TiPtSi2 [Pmn21] / MACE-MPA-0 (machine-learned potential) (remark: without LO-TO splitting) / highest zone-center phonon: 311 cm⁻¹
RuNiSi2 [P21] / PBE (remark: without LO-TO splitting) / highest zone-center phonon: 425 cm⁻¹
Sc3In2N5 [Immm] / PET-MAD-S 1.6 (machine-learned potential) (remark: without LO-TO splitting) / highest zone-center phonon: 624 cm⁻¹
ordered ZnSe0.6Te0.4 [Imm2] / PET-MAD-S 1.6 (machine-learned potential) (remark: without LO-TO splitting) / highest zone-center phonon: 226 cm⁻¹
Li2PdH4 [I4/mmm] / PBE (remark: without LO-TO splitting) / highest zone-center phonon: 1871 cm⁻¹
Ni2AuSn [Cmcm] / PET-OMat-S (machine-learned potential) (remark: without LO-TO splitting) / highest zone-center phonon: 222 cm⁻¹
Li3PS2Se2 [Fmm2] / PBE (remark: without LO-TO splitting) / highest zone-center phonon: 505 cm⁻¹
ordered Sc0.5In0.5N [C2/m] / PET-MAD-S 1.6 (machine-learned potential) (remark: without LO-TO splitting) / highest zone-center phonon: 611 cm⁻¹